Computed values

## AlNi (Pm-3m, cubic), Sc_Ni at the (112) APB, with a shift of 1/2[11-1]
DFT-r2SCAN results
scandium Bader net charge at the nearest site to the fault plane: 1.34 e
nearest-neighbour distance of Sc at the site closest to the fault plane: 2.515 Å
net atomic charge of Sc from Bader analysis, far from the fault: 1.27 e
shortest interatomic distance to Sc at a site far from the fault: 2.637 Å
relaxation volume Ω_rel in the bulk-like region distant from the fault: 14.0 Å^3

## cubic Sc2O3 (Ia-3, cubic), H_i, charge -1, atom: Sc with 6 O at 2.03 to 2.13 Å, 4.1 Å from the defect
DFT-r2SCAN results
ground-state q_Bader(Sc): 2.07 e
Bader charge difference Δq of Sc (defective minus pristine crystal): -0.01 e